CoPV (Pnma) was studied in DFT (r2SCAN), where its logarithmic volume derivative of the magnetic moment equals 3.54 and its bulk modulus −V(∂P/∂V) equals 212 GPa. Within r2SCAN+rVV10, Ba2CaAu3Bi4 (P-4m2) is found to have a first-neighbor distance r(Au–Bi) of 2.79 Å, a first-neighbor distance r(Ca–Bi) of 3.06 Å and a first-neighbor distance r(Ba–Au) of 3.73 Å. Within r2SCAN+rVV10 shifted to the HSE06 gap, Pb3O2I2 (Pnma) is found to have an optical absorption edge at 1 μm⁻¹ (direct transitions only) of 3.21 eV, a calculated absorption onset relative to the band gap of 0.32 eV, an optical absorption edge at 10 μm⁻¹ (direct transitions only) of 3.61 eV, a direct-transition absorption coefficient α(589 nm) of 0.00 per μm and an ideal solar cell efficiency for a 0.5 μm thick absorber with direct absorption only of 2.6 %. Within DFT (r2SCAN), S24Ti13 (P-1) is found to have a formation enthalpy of -1.5 eV/atom. Ba3ThSe7 (Imm2) was studied in r2SCAN+rVV10, where its bandgap pressure coefficient αP equals -56.9 meV/GPa, its calculated band gap volume deformation potential equals 2.50 eV, its calculated volume deformation potential of the minimum direct band gap equals 2.50 eV and its bulk modulus −V(∂P/∂V) equals 43.8 GPa. Within DFT (r2SCAN), Al3CuHf3Si2 (P-62m) (remark: metallic, and in good metals electrons carry most of the heat) is found to have a B/G ratio of 1.71, a longitudinal sound velocity of 5.49 km s⁻¹, a speed of sound (transverse waves) of 3.15 km s⁻¹, an average acoustic velocity of 3.50 km s⁻¹, a Debye temperature TD of 412 K and a minimum phonon thermal conductivity of 1.0 W m-1 K-1. Al6CoGa2 (P-62m) was studied in DFT (r2SCAN), where its Ga NQCC (absolute value) equals 27.7 MHz and its highest Ga NQR frequency equals 13.9 MHz. BaLa3Mg4 (Pmmm) was studied in DFT (r2SCAN), where its CIELAB lightness L* equals 80, its a* coordinate in CIELAB color space equals -2, its CIE 1976 b* coordinate equals 4 and its C* (CIELAB color) equals 5.